[DFT (PBEsol)] ZrZn2Sb(100) (I-4m2), 6.0 Å thin film: surface energy = 1.4 J/m²
[HSEsol] Sc4P3Se (Pm-3m): computed band gap = 0.0 eV
[DFT (PBEsol)] Ti4GaSiC2 (P-6m2), neutral Ga(Ti) (site 2 of 2), 32-atom supercell: density of states within about 0.4 eV of the Fermi level = 0.357 states/eV per atom
[HSE06 hybrid DFT] Mg6YAg4 (P-6m2), neutral Vac(Mg) (4-fold site), relative to the pure elements, supercell of 33 atoms (remark: doubtful: it includes the strain energy of another functional's geometry): formation energy = 0.9 eV
[rMS-RPBEl] PdPS(001) (P2_13), 11.6 Å thin film (remark: doubtful: it includes the strain energy of another functional's geometry): surface energy = 0.2 J/m²
[HSE06 hybrid DFT] HfSnS2Te2 (Cm), Se(Te) (site 3 of 3), sublattice concentration 1/12 (remark: doubtful: it includes the strain energy of another functional's geometry): substitution energy = -0.7 eV
[optB86b-vdW] NbWSnS6 (Cm) (remark: doubtful: it includes the strain energy of another functional's geometry): formation energy = -0.7 eV per atom
[r2SCAN+SOC] Ba2ScPd4Sb3 (P-4m2): density of states within about 0.4 eV of the Fermi level = 0.541 states/eV per atom
[DFT (PBEsol)] ScGe2(001) (Cmcm), 7.6 Å thin film: work function = 4.2 eV
[r2SCAN meta-GGA] layered LiNbO2, Ge(Li), sublattice concentration 1/8: substitution energy = 7.3 eV
[r2SCAN meta-GGA] Zr3PtCu2Al3(10-10) (P-62m), 17.0 Å thin film: surface energy = 2.2 J/m²
[rVV10] Al2S2Se (C2/m), freestanding sheet, 2-layer stack: hole mass (harmonic mean over directions) = 0.398 m_e